Formula & Space group & Case & Method & Result \\
\hline
TaNbO5 & P2/m & -1.5% biaxial strain in the (001) plane & PBEsol & hole eff. mass (directional harmonic avg.) 1.993 mₑ; total energy per atom referenced to zero strain 5.096 meV/atom; mean biaxial stress (tension positive) -3.441 GPa \\
NbMoN$_2$ & Imm2 & +1.5% biaxial strain in the (001) plane & r2SCAN+rVV10 & electronic DOS in a window of about ±0.2 eV centered on the Fermi energy 0.363 states/eV per atom \\